Calculated properties

Si: the Si(001) surface with 3 N and 2 H added, structure 4a680c by PBEsol => relative energy (starting structure = 0) 0.07 eV
HfO2: polar orthorhombic HfO2 with 1 La, 1 O and 1 Ta added, and 2 Hf removed, in charge state −2, structure a9087d by DFT (r2SCAN) => relative energy (starting structure = 0) -0.48 eV
Al2O3: α-Al2O3 with 3 H added, in charge state +1, structure c6c77e by PBEsol => relative energy (starting structure = 0) -1.14 eV
SiC: 4H-SiC with 1 B and 1 N added, and 1 C removed, structure d7bd0d by PBEsol => relative energy (starting structure = 0) 0.21 eV
Ge: germanium with 1 B, 1 Sn and 2 H added, and 3 Ge removed, in charge state −1, structure beee15 by PBEsol => relative energy (starting structure = 0) 0.14 eV
SiO2: α-quartz with 1 B and 2 N added, and 1 O and 1 Si removed, structure 57e462 by PBEsol => relative energy (starting structure = 0) -1.68 eV
Ru: the Ru(0001) surface with 1 O, 2 Ru and 1 H added, structure b51c9c by PBEsol => relative energy (starting structure = 0) 0.01 eV
ZrO2: monoclinic ZrO2 with 1 N and 3 H added, and 2 O removed, in charge state +2, structure c1665f by PBEsol => relative energy (starting structure = 0) -0.56 eV